[r2SCAN-D4/SMD//B3LYP-D4] oxidation of the silicon model compound Si(SiH3)2(OH)–H at the Si–H bond with AcOOH in water, 3 further explicit waters, etchant at 1 mol/L, multistep oxidation (remark: this method missed its lab check): free energy of the pre-reaction complex with respect to the isolated reactants at 25 °C = 15.4 kJ mol⁻¹, Gibbs free energy of the first transition state (Si-O bond formation) relative to the separated reactants at 25 °C = 73.7 kJ mol⁻¹, ΔG for forming the first intermediate, an adduct, from the separate reactants at 25 °C = 56.2 kJ mol⁻¹, ΔG(TS2, 2 H transfers) vs. separated reactants at 25 °C = 56.1 kJ mol⁻¹, ΔG(IM2) relative to isolated reactants (adduct, T = 25 °C) = 33.1 kJ mol⁻¹, Gibbs energy of the third transition state relative to the separated reactants (H-O forms, Si-H breaks, O-O breaks and 3 H transfers, 25 °C) = 52.7 kJ/mol